DFT results

Calculations on the reaction B-O + H2 → B-H + H-O of one molecule with one B-O bond in BPSG (Si28B6P4O75 model, Si:B:P = 14:3:2) (at one 1.37 Å bond picked for a low transition state, with the attacked B bonded to 3 O, and the leaving O to 1 B and 1 Si at an angle of 129° to the bond, in the product) with r2SCAN+rVV10 (remark: the glass is a bond-switching model) yield an interatomic distance from the attacked B center to the leaving-group O of 2.36 Å, a B(attacked)–H(attacking, from the molecule) distance of 1.18 Å, a d(H_attacking–H_transferred) of 2.30 Å and a r(leaving O···transferred H) of 0.99 Å.